Simulation summary

PET-OMAD-S+D3(BJ) (machine-learned potential) run on Ga₂S₂Te (Cc) finished: lowest optical phonon at the zone centre (negative if imaginary) = 48.60 cm⁻¹
HSE12 run on Rb₂TlBr₃ (Immm) (remark: doubtful) finished: mean electron effective mass = 0.62 m_e
r2SCAN meta-GGA run on Fr4RbBr5 (Immm), (010) surface, 10.9 Å film finished: ionization energy = 5.83 eV
LMBJ run on SrAl₂S₂Se₂ (Cccm) (remark: doubtful) finished: mean electron effective mass = 0.56 m_e
r2SCAN meta-GGA run on SrCaSb₂O₂Se₃ (Cm) finished: formation energy = -1.68 eV/atom
DFT (PBEsol) run on V3NiO8 (C2), neutral H interstitial, 24-atom cell finished: largest shift of a host atom = 0.413 Å
r2SCAN meta-GGA run on Zr2WSi2 (P4/mbm), neutral W vacancy, 30-atom cell finished: mean outward shift of the defect site's first shell of neighbours = 0.049 Å, largest shift of a host atom = 0.084 Å
r2SCAN meta-GGA run on In5GaF8 (I-4), neutral In vacancy (8-fold site), 28-atom cell finished: calculated widest gap near the Fermi level = 1.183 eV, calculated gap between filled and empty levels = 0.000 eV
r²SCAN+D3(BJ) run on Mg3Zn5S5Se3 (Pm), In substituting for Zn (site 4 of 5), 1 in 10 (remark: doubtful: it includes the strain energy of another functional's geometry) finished: substitution energy = 1.81 eV
DFT (PBEsol) run on NaFeP (P4/nmm), (100) slab, thickness t = 11.3 Å finished: net magnetic moment = 0.17 μB/atom
HSE06 hybrid DFT run on La2Rh3Ge (P63/mmc), (10-10) surface, 9.7 Å film (remark: doubtful: it includes the strain energy of another functional's geometry) finished: surface energy = 1.19 J/m2
r2SCAN meta-GGA run on Sc2TeSe (R3m), P substituting for Te, 1 in 7 finished: lattice constant a = 3.883 Å, lattice constant c = 20.50 Å, mean distance from the doped site to its 6 nearest neighbours = 2.739 Å, change in volume per atom = -1.603 %
HSE06 hybrid DFT run on LaYRhCu (F4̄3m), (110) slab, thickness t = 4.9 Å (remark: doubtful: it includes the strain energy of another functional's geometry) finished: surface energy = 0.73 J/m2
DFT (PBEsol) run on Ta₅W (Cmmm), neutral Ta antisite on the W site, 24-site supercell, μ_Ta at the Ta-rich limit finished: formation energy = 0.05 eV
DFT (PBEsol) run on Mg₃Ge₂ (P4₃2₁2), (101) slab, thickness t = 9.9 Å finished: work function = 3.90 eV
BLYP run on PbZnCd₂SSe₃ (Pm) finished: mean electron effective mass = 0.70 m_e
DFT (PBEsol) run on HfAu₄Ga (Cmmm), (100) slab, thickness t = 9.8 Å finished: density of states within about 0.2 eV of the Fermi level = 0.402 states/eV per atom
r2SCAN meta-GGA run on Ta6WMo (I4/mmm), (100) surface, 9.1 Å film finished: density of states within about 0.2 eV of the Fermi level = 0.893 states/eV per atom
HISS run on BaThSb₂ (R3̄m), (112̄0) slab, thickness t = 9.2 Å finished: calculated smallest direct gap = 1.027 eV
N12 run on CrPd₂O₆ (C2/m), free-standing 2D crystal, 2L finished: work function = 7.30 eV
r2SCAN meta-GGA run on Au₄In (C2/m), neutral N interstitial, supercell size: 30 atoms finished: density of states within about 0.4 eV of the Fermi level = 0.284 states/eV per atom
r2SCAN meta-GGA run on Co₃Pt₄Ni₂, slab model of the (100) surface, ~8 Å thick, indexed on the ordered crystal's axes, outermost Pt replaced by Cu finished: work function = 4.37 eV
BLYP run on Ni₃Fe (P4/nmm) finished: net magnetic moment = 1.09 μB/atom; vs measured: Ni3Fe (Cu3Au type, Pm-3m): saturation moment per atom 1.2 μB (0 K, ordered state)
DFT (PBEsol) run on Pb₂CdSe₂Te (P3̄m1) finished: lowest optical phonon at the zone centre (negative if imaginary) = 51.76 cm⁻¹
HSE06 hybrid DFT run on YFeC (P4₂/mmc), Lu incorporated on the Y sublattice, 1 of 8 replaced (remark: doubtful) finished: substitution energy = 0.05 eV
SevenNet-0 (machine-learned potential) run on LaY₂ScO₆ (Cm) finished: lowest optical phonon at the zone centre (negative if imaginary) = 85.23 cm⁻¹
PET-MAD-S 1.6 (machine-learned potential) run on W₂Mo₇Pt₃ (Pm), Hf incorporated on the Mo sublattice (site 3 of 4), 1 of 14 replaced finished: substitution energy = -1.26 eV
r2SCAN meta-GGA run on Al₃BN₂P₂ (P3m1), (112̄0) slab, thickness t = 6.6 Å finished: surface energy = 0.67 J/m2
rev-vdW-DF2 run on VTeI (P21/m) (remark: without LO-TO splitting) finished: highest zone-center phonon frequency = 269 cm-1
r2SCAN meta-GGA run on ZrNiSi (Imm2), (100) slab, thickness t = 7.8 Å finished: work function = 4.28 eV
MACE-MPA-0 (machine-learned potential) run on AcOH (F4̄3m), (110) slab, thickness t = 10.3 Å finished: surface energy = 0.57 J/m2
HSE06 hybrid DFT run on MgMnP (P4/nmm), Pb incorporated on the Mg sublattice, 1 of 8 replaced finished: density of states within about 0.4 eV of the Fermi level = 0.190 states/eV per atom, spin polarisation near the Fermi level = -91.59 %, net spin moment of the cell = 32 μB, largest spin moment on one atom = 4.016 μB